Calculated properties

tetragonal Sn3ZnO4 [#99] | LDA | mean electron effective mass: 0.56 m_e
Mo2SeS3, 2D slab, in-plane εxx = εyy = -0.8% | CHGNet 0.3.0 (machine-learned potential) | energy relative to the unstrained cell: 2.163 meV/atom | mean in-plane stress, positive in tension: -1.466 N/m
rhombohedral Al6GaN7 [#160], ε_biax = +3% in the (0001) plane | PBEsol | hole mass (harmonic mean over directions): 0.702 m_e | energy relative to the unstrained cell: 26.90 meV/atom | mean in-plane stress, positive in tension: 13.00 GPa
trigonal YSc2N3 [#164] | SevenNet-0 (machine-learned potential) | bulk modulus: 189 GPa